Computed values

interstitial H near the interface of amorphous HfO2 on amorphous SiO2, 4.0 Å into the amorphous HfO2 from interface 1, bonded to 1 O at charge +2, bonded to 3 Hf at charge -1
functional: HISS
remark: one site in one model; its depth differs with its charge; the same calculation in HSE06 missed its lab check
defect level (+1/-1) above E$_V$ of a-HfO$_2$: 4.60 eV

near-interface oxygen vacancy in a-HfO$_2$/a-Al$_2$O$_3$, 4.1 Å into the amorphous HfO2 from interface 1, at a site bonded to 3 Hf
functional: DFT (r2SCAN)
remark: one site in one model; the same calculation in HSE06 missed its lab check
defect level (+1/0) above E$_V$ of a-HfO$_2$: 2.79 eV